[DFT (r2SCAN)] cubic intermetallic MgCuAgAu in F-43m: minimum Cu–Ag interatomic distance = 2.74 angstrom, minimum Mg–Ag interatomic distance = 2.74 angstrom, minimum Mg–Au interatomic distance = 2.74 angstrom
[r2SCAN+rVV10] orthorhombic RbTlPdBr4 (rubidium thallium palladium bromide) in Pmmm: palladium 4d band centre (filled states only, valence band top at zero) = -1.60 eV, bromine 4p occupation number per atom = 5.4, bromine 4p band centre (filled states only, valence band top at zero) = -2.03 eV